At the DFT (r2SCAN) level, the (100) surface of Tl2TeS3 (Pnma) shows a surface energy of 0.15 J/m2.
At the r2SCAN+rVV10 level, Cs3InF6 (Fm-3m) shows a density of 4.64 g/cm³, an energy above competing phases of 20 meV/atom and a cohesive energy of 4.03 eV/atom.
At the DFT (r2SCAN) level, orthorhombic ReCaB4 (#65) shows a formation energy of -0.44 eV/atom.
At the optB86b-vdW level, trigonal MoTeSe (#164) shows a density of 7.32 g/cm³ and an energy above competing phases of 27 meV/atom.